Simulation summary

[HSE06 on r2SCAN+rVV10 geometries] polar orthorhombic (Pca21) Hf0.5Zr0.5O2 with Sc on 3.12% of the cation sites and H on 1.56% of the anion sites, stress-free, one quasi-random Zr16Hf15ScO63H cell, lowest unconstrained path found for polarization reversal in 32 formula units: calculated band gap (at the transition state) = 5.63 eV
[ωB97M-V/SMD//B3LYP-D4] Ge–O bond scission in Ge(OH)-OGeOH, a molecular model of GeO, via acidic hydrolysis with H3O⁺ in water, microsolvated by 3 extra waters, 1 mol/L etchant, associative route (remark: this method missed its lab check; in ωB97M-V/SMD it lies below a neighboring minimum, so is no barrier from that side): free energy of the Ge–O bond-forming transition state TS3 relative to the isolated reactants at 25 °C = 12.1 kJ/mol, ΔG‡ of TS4 (Ge–O bond scission) measured from the separated reactants at 25 °C = 11.1 kJ/mol
[a mean-field microkinetic model on rev-vdW-DF2 (worse than guessing on published processes)] thermal atomic layer deposition of HfSi on the silicon-terminated HfSi(210) surface (lattice parameters b < c < a) using HfF4 followed by SiH3CH3, doses: 10 Pa for 2 s then 100 Pa for 10 s, with 5 s purges (remark: this model missed its lab check; saturation is unsure, as dense layers rebuild the surface; no growth of HfSi, with solid C favoured; that may be false, as this functional puts deposition too far uphill): net Hf gain per ALD cycle at a substrate temperature of 400 °C = 0.00 atoms/nm², net Si gain per ALD cycle at a substrate temperature of 400 °C = 0.00 atoms/nm²
[r2SCAN+rVV10] uncovered MgO (100) crystal face, etch step PF3(g) → F (on 2 Mg) + PF2 (on 2 Mg and 1 O), with the surface's Mg-O parted (PF3 breaking its P-F bond), computational cell spanning 1.41 nm² in the surface plane (remark: the product is barely a minimum): zero-point term in the energy of reaction, referenced to the separated reactants = 0.02 eV
[r2SCAN+rVV10] α-quartz SiO2(10-10) with 7.6 vicinal silanols per nm², band of the antisymmetric deformation of CH3 bonded to Si (6 modes per cell) at the reacting site after the step O-H* + SiMe3(NMe2) → O-SiMe3* + HNMe2, cell covering 1.3 square nanometres (remark: not checked against measurements; the product may have lower forms): IR intensity per cell with the field normal to the surface = 9.3 km/mol
[r²SCAN] TiAlN2 (I41/amd), interstitial P, P replaces N and the displaced N goes off-lattice (lowest-energy site), neighbours 3 Al/3 Ti/2 N: net Bader charge of phosphorus = -1.92 e, phosphorus atomic volume V from Bader partitioning = 17.9 Å3
[HSE] near-interface V_O–H complex for Al-doped HfO2/SiO2 on Si(001), 0.5 Å into the amorphous SiO2 from interface 2, the first interface of SiO2 with HfO2 (remark: one site in one model; includes a wider rearrangement of the stack; not checked against measurements): binding energy of H relative to a free H atom (positive if bound), charge state +1 before and after binding = 4.18 eV, dissociation energy to release a free H atom with the Fermi level at the VBM of Si (positive if bound) = 2.73 eV, binding energy relative to an isolated H atom with the Fermi level at Si midgap (positive = bound) = 2.17 eV
[GGA-PBEsol] wurtzite-type Zn0.67Mg0.33O containing 8.33 at.% substitutional sulfur on an anion basis, unstressed single-domain crystal, disorder represented by a single Zn32Mg16O44S4 quasirandom cell (remark: not checked against measurements): piezoelectric coefficient e33 = 1.32 C/m², piezoelectric coefficient e31 = -0.59 C/m², piezoelectric coefficient e15 = -0.45 C/m², effective piezoelectric stress coefficient e31,f of a clamped film = -1.26 C/m²